Computed values

1. CuRe2O8 (space group P-1, no. 2): r2SCAN+rVV10 atomic volume 15.1 Å³ per atom
2. Na4P2S7 (space group C2): HSE06 calculated bandgap energy 3.81 eV
3. BaHg3Se4 (space group I222, no. 23): HSE06 calculated lowest direct bandgap 1.97 eV
4. BiPa4Te3 (space group Im-3m): r²SCAN formation energy from the elements -0.66 eV per atom